{"formula": "reaction Ru(cymene)(chd)* + O* → Ru(cyclo[C(C(CH3)2)CHCHC(CH3)CHCH])(chd)* + OH* on Ru(0001)", "case": "chd: 1,3-cyclohexadiene, cymene: p-cymene", "xc": "r2SCAN+rVV10//rev-vdW-DF2", "remark": "the same calculation in rev-vdW-DF2 missed its lab check", "activation energy E_a (reference: reactants adsorbed separately) [eV]": 1.54}